Simulation summary

When In2Al2P3As in Pmm2 is calculated with HSE06@PBE, the calculated lowest direct band-gap energy E_dir is 2.086 eV.